DFT results

DFT (r2SCAN) run on orthorhombic NaHgAs (Pnma) finished: density = 7.14 g/cm³, energy above competing phases = 22 meV/atom, cohesive energy = 1.80 eV/atom, states at Fermi level = 0.05 per eV per atom
r2SCAN+rVV10 run on Sn3SiO5 (P2/c) finished: density = 5.55 g/cm³, energy above competing phases = 53 meV/atom, cohesive energy = 5.22 eV/atom
r2SCAN+U run on orthorhombic InRhTiO5 (Pna21) finished: magnetic moment = 0.00 μB/atom
DFT (r2SCAN) run on monoclinic RuCu (C2/m) finished: formation energy = 0.04 eV/atom
DFT (r2SCAN) run on orthorhombic dinickel silicide, (210) facet, spin-unpolarized finished: surface energy = 1.88 J/m2
r2SCAN+rVV10 run on hexagonal Nb3S4 (P63mc) finished: magnetic moment = 0.00 μB/atom
r2SCAN+rVV10 run on monoclinic LaNbF7 (C2/c) finished: volume = 13.1 Å³/atom
r2SCAN+rVV10 run on Nb2SeS2 (C2221), no spin finished: density = 5.81 g/cm³, cohesive energy = 5.68 eV/atom, states at Fermi level = 0.748 per eV per atom
hybrid DFT (HSE06) run on monoclinic Mg3BeO4 (Cm) finished: volume = 8.8 Å³/atom
the learned potential PET-OMATPES, at its own relaxed structure and not DFT's run on tetragonal MnAl2 (P4/nmm) finished: volume in a learned potential, at its own relaxed structure = 14.14 Å³ per atom, formation energy in a learned potential, at its own relaxed structures = -0.289 eV per atom, energy above rivals in a learned potential, at its own relaxed structures = 3 meV per atom
r2SCAN+U run on orthorhombic dititanium trioxide (Ti2O3) (Cmcm) finished: magnetic moment = 0.00 μB/atom
r2SCAN+rVV10 run on monoclinic NbAsS5 (C2/m) finished: density = 3.61 g/cm³, cohesive energy = 4.19 eV/atom, states at Fermi level = 0.218 per eV per atom
DFT (r2SCAN) run on monoclinic Zr6AlGe (Cm) finished: density = 6.36 g/cm³, energy above competing phases = 36 meV/atom, states at Fermi level = 0.60 per eV per atom
DFT (r2SCAN) run on In5C3 (P-3m1) finished: density = 6.71 g/cm³, energy above competing phases = 860 meV/atom, cohesive energy = 3.49 eV/atom, states at Fermi level = 0.18 per eV per atom
DFT (r2SCAN) run on rhombohedral Mn4CuZnGa2 (R-3m) finished: volume = 14.1 Å³/atom
DFT (r2SCAN) run on tetragonal Y3CrN5 (P4/nmm), spin-unpolarized finished: formation energy = -1.37 eV/atom